First-principles data

fluorine substituting for oxygen in amorphous indium gallium zinc oxide (In:Ga:Zn = 5:1:6) by HISS (remark: a learned potential made the glass; not checked against measurements; the sites that gave a value needn't be typical) → std. dev. of ΔEr among sites (O vacancy filling, reactant ½F2, charge state +2 to +1, Fermi level at the CB minimum) 0.54 eV
chlorine substituting for oxygen in amorphous indium gallium zinc oxide (In:Ga:Zn = 1:1:2) by DD-PBE0 (remark: a learned potential made the glass; not checked against measurements) → std. dev. of ΔEr among sites (O vacancy filling, reactant ½Cl2, charge state +2 to +1, Fermi level at the CB minimum) 0.83 eV
nitrogen substituting for oxygen in amorphous gallium zinc oxide with Ga:Zn = 1:1 by HSE06 (relaxed in HSE06) (remark: a learned potential made the glass; not checked against measurements, and a related check on crystals missed) → std. dev. of ΔEr among sites (O vacancy filling, reactant ½N2, charge state 0 to -1, Fermi level at the CB minimum) 0.58 eV, std. dev. of ΔEr among sites (O vacancy filling, reactant ½N2, charge state +2 to -1, Fermi level at the CB minimum) 0.81 eV